First-principles data

Calculations on the Ru₂Ir₂Si₃P(201̄) surface (space group P2₁/c, #14) with r2SCAN meta-GGA yield a work function of 4.85 eV.
Calculations on the Tm₃Rh₂Ge₂(012) surface (space group Pbcm, #57) with r2SCAN meta-GGA yield a work function of 3.75 eV.
Calculations on the (-221) surface of MnFe4Ga (space group P-1) with r2SCAN meta-GGA yield a work function of 4.59 eV.
With r2SCAN meta-GGA, we obtain for the Pt₅Cu₂Si(041) surface (space group Pbam, #55) a work function of 5.35 eV.
Calculations on the (01-13) surface of MgAg6Al2 (space group P-3m1) with r2SCAN meta-GGA yield a work function of 4.36 eV.
With r2SCAN meta-GGA, we obtain for the B2 MgPd(111) surface a work function of 4.01 eV.
Calculations on the Fe₂SiB₂(131) surface (space group Cmmm, #65) with r2SCAN meta-GGA yield a work function of 4.98 eV.
Calculations on the Ti₃Ge(111) surface (space group Cmcm, #63) with r2SCAN meta-GGA yield a work function of 3.42 eV.
Calculations on the Ba₂Au₂Ge(001) surface (space group Immm, #71) with r2SCAN meta-GGA yield a work function of 1.64 eV.
With r2SCAN meta-GGA, we obtain for the CoAg₆Al₂(001) surface (space group I4/mmm, #139) a work function of 4.08 eV.
With r2SCAN meta-GGA, we obtain for the TlCu₂Se₂(001) surface (space group I4/mmm, #139) a work function of 3.64 eV.
Calculations on the Zr₂Pt₂N(0001) surface (space group P3̄m1, #164) with r2SCAN meta-GGA yield a work function of 3.97 eV.